Computed values

At the DFT-PBEsol level, LaBiAl2O6 (I-42m) shows a calculated E$_g$ of 2.5 eV.
According to HSE06@PBE, Cd$_2$SSe (P3m1, #156) has a calculated E$_g$ of 1.6 eV.